DFT results

* Co3AgC (space group Pm-3m): GGA-PBEsol bulk elastic modulus 235 GPa
* TaIr5Al4 (space group P4/mmm, No. 123): GGA-PBEsol bulk elastic modulus 260 GPa
* Nb3WB4 (space group Cm, No. 8): HSE bulk elastic modulus 307 GPa
* MoTaAlC (space group P-6m2, No. 187): GGA-PBEsol bulk elastic modulus 202 GPa
* AgAl2B6 (space group P6/mmm): HSE bulk elastic modulus 191 GPa
* Ca2HgO3 (space group R-3m, No. 166): MACE-MPA-0 (machine-learned potential) bulk elastic modulus 81 GPa
* HfCu3 (space group Pm-3m): SevenNet-0 (machine-learned potential) bulk elastic modulus 96 GPa
* BeZn5S4Te2 (space group Cm, No. 8): PET-MAD-S 1.6 (machine-learned potential) bulk elastic modulus 66 GPa
* Zr4Se3S (space group I4mm, No. 107): PET-OMAD-S (machine-learned potential) bulk elastic modulus 82 GPa
* Ta3Pd (space group Pm-3n, No. 223): GGA-PBEsol bulk elastic modulus 223 GPa
* CsKRb2Mg4Sb4 (space group I4mm): GGA-PBEsol bulk elastic modulus 21 GPa
* Rh5CuAl4 (space group P4/mmm): PET-OMat-S (machine-learned potential) bulk elastic modulus 188 GPa
* CaPbCdO2Cl2 (space group Cm, No. 8): GGA-PBEsol bulk elastic modulus 44 GPa
* NaBC (space group P-6m2, No. 187): PET-OMAD-S (machine-learned potential) bulk elastic modulus 193 GPa
* Al5PBi2Sb2 (space group Imm2): PET-OMat-S (machine-learned potential) bulk elastic modulus 49 GPa
* Ra2YMoO6 (space group Fm-3m, No. 225): HSE bulk elastic modulus 149 GPa
* Mg3La3Zn2Al (space group P-62m, No. 189): HSEsol bulk elastic modulus 48 GPa
* Sr2CaO3 (space group P-3m1, No. 164): PET-OMAD-S (machine-learned potential) bulk elastic modulus 95 GPa
* Sr2SnTe3Se (space group Ama2): GGA-PBEsol bulk elastic modulus 28 GPa
* TiCuGeSi (space group P4/nmm, No. 129): GGA-PBEsol bulk elastic modulus 136 GPa
* Sr2PdPtSn6 (space group Amm2, No. 38): GGA-PBEsol bulk elastic modulus 68 GPa
* RhClI2 (space group C2/m, No. 12): rVV10 bulk elastic modulus 23 GPa
* Hg3ZnS3Te (space group Pm, No. 6): SevenNet-0 (machine-learned potential) bulk elastic modulus 45 GPa
* ScZrLiZn (space group P4mm, No. 99): MACE-MPA-0 (machine-learned potential) (remark: doubtful: it relaxed to a cell whose proportions differ from the given one's by over 8%) bulk elastic modulus 58 GPa
* Sc4BiSb3 (space group Cmmm, No. 65): MACE-MPA-0 (machine-learned potential) bulk elastic modulus 64 GPa
* Pd7Ga (space group Fm-3m, No. 225): GFN1-xTB (tight binding) bulk elastic modulus 142 GPa
* MnOsAl (space group P4/nmm, No. 129): GGA-PBEsol bulk elastic modulus 253 GPa
* Pd8Te (space group I4/mmm): PET-OMat-S (machine-learned potential) bulk elastic modulus 154 GPa
* NbOsSb (space group F-43m): PET-OMat-S (machine-learned potential) bulk elastic modulus 174 GPa
* Sc2TiZnN (space group P4/mmm, No. 123): GGA-PBEsol bulk elastic modulus 131 GPa
* Ca6Te2Se3 (space group C2/m, No. 12): MACE-MPA-0 (machine-learned potential) bulk elastic modulus 29 GPa
* Ba3HfSn2O9 (space group P-3m1, No. 164): GGA-PBEsol bulk elastic modulus 158 GPa